formula & space group & system & functional & remark & result \\
\hline
HfIr & P4/mmm & - & BLYP & - & density of states within about 0.2 eV of the Fermi level 0.980 states/eV per atom; mean Fermi velocity 4.171 10⁵ m/s; elastic constant C11 179.5 GPa; elastic constant C12 199.1 GPa; elastic constant C13 197.0 GPa; elastic constant C33 240.7 GPa \\
Ca$_2$HfZr$_3$Ir$_4$ & C222 & - & PBEsol & - & volume 21.8 Å³ per atom \\
IrNi$_3$Cu$_3$Al & R3m & - & PET-OMat-S (machine-learned potential) & - & volume 12.0 Å³ per atom \\
Al4GeSb2Se & I-42m & - & LDA & - & mean electron effective mass 0.12 electron masses \\
hexagonal K$_3$Bi & P6$_3$/mmc & at 2 GPa & HSE06@PBE & - & calculated smallest direct gap 0.857 eV \\
Hg2SnSiAs4 & I-42m & - & r2SCAN & - & density of states within about 0.2 eV of the Fermi level 0.087 states/eV per atom \\
NaLiV$_2$Se$_3$S & C2/m & +1.5% biaxial strain in the (001) plane & evGW0@r2SCAN & - & calculated smallest direct gap 1.050 eV \\
K$_2$CdSnI$_6$ & R3 & +1% biaxial strain in the (0001) plane & HSE06 & - & calculated band gap 1.89 eV \\
Ag3Cu5 & P2/m & +3% biaxial strain in the (001) plane & MS2 & doubtful: the k-mesh, or the interpolation on it, may be too coarse & density of states within about 0.2 eV of the Fermi level 0.301 states/eV per atom \\
Nb3CN2 & Immm & +4.5% shear strain between [010] and [001] & rVV10 & - & density of states within about 0.2 eV of the Fermi level 0.394 states/eV per atom \\
La$_2$SnBr$_2$ & P$\bar{3}$m1 & - & r2SCAN+D3(BJ) & - & hole mass (harmonic mean over directions) 0.700 m_e; shear modulus (Hill average) 12.71 GPa; Young's modulus (Hill average) 32.61 GPa; elastic constant C11 62.65 GPa; elastic constant C12 26.26 GPa \\
Bi$_2$CF$_2$ & P$\bar{3}$m1 & - & rVV10 & - & formation energy -0.69 eV per atom \\
Ti$_4$CoHg$_3$ & P4/mmm & - & r2SCAN & - & net magnetic moment 0.65 μB per atom \\
Ga$_4$N$_2$PAs & P3m1 & P3m1 order with 10% unlike pairs & PBEsol & - & calculated band gap 0.00 eV \\
Mg$_3$Ga$_2$O$_6$ & R3m & - & r2SCAN & - & volume 11.1 Å³ per atom \\
Ti$_4$AuC$_2$As & P$\bar{6}$m2 & - & SOGGA11 & - & formation energy -0.95 eV per atom \\